Computed values

Within rev-vdW-DF2, the elementary step CCHCHCHC* + * → CCHCHCC* + H* on Ru(10-15) (remark: not checked against measurements) is found to have a ΔE of reaction with adsorbates at infinite separation of 0.16 eV.